{"formula": "MgGa2Al2", "sg": "I4/mmm", "case": "(100) surface, 4.1 Å film", "xc": "r2SCAN+SOC", "surface energy per unit area [J m⁻²]": 0.8}
{"formula": "SbSc₂Se", "sg": "P-6m2", "case": "(11-20) slab, 7.9 Å film", "xc": "PET-OMat-S (machine-learned potential)", "surface energy per unit area [J m⁻²]": 0.8}
{"formula": "ordered CoGa₀.₈Al₀.₂", "sg": "P4/mmm", "case": "(101) slab, 11.1 Å film", "xc": "DFT-HSE06", "remark": "doubtful: it includes the strain energy of another functional's geometry", "surface energy per unit area [J m⁻²]": 1.2}
{"formula": "AgKSe", "sg": "P4/nmm", "case": "(100) slab, 4.4 Å film", "xc": "DFT-r2SCAN", "surface energy per unit area [J m⁻²]": 0.4}
{"formula": "CuNaTe₃Zr", "sg": "Pnma", "case": "(100) slab, 22.1 Å film", "xc": "r2SCAN+D3(BJ)", "surface energy per unit area [J m⁻²]": 0.3}
{"formula": "Ba₂NiPt", "sg": "R3m", "case": "(11-20) slab, 4.3 Å film", "xc": "DFT-PBEsol", "surface energy per unit area [J m⁻²]": 0.7}
{"formula": "Cl₂LiO₄Sb₃", "sg": "Amm2", "case": "(110) slab, 3.7 Å film", "xc": "r2SCAN+rVV10", "surface energy per unit area [J m⁻²]": 0.5}
{"formula": "IrRh2Pt", "sg": "P4/mmm", "case": "(110) surface, 5.7 Å film", "xc": "DFT-r2SCAN", "surface energy per unit area [J m⁻²]": 2.6}